DFT results

1. S3Sb2 (space group C2/m, #12), Mg on the Sb site (Mg_Sb), Wyckoff position 4i (0.13, 0, 0.49): DD-RSH-CAM ε(-/+) − Ev 0.31 eV, Ec − ε(-/+) 1.44 eV
2. half-Heusler PdSbY, interstitial H atom (H_i): r2SCAN with HSE06 band edges acceptor ionization energy (-/0) 0.01 eV, Ec − ε(-/0) 0.42 eV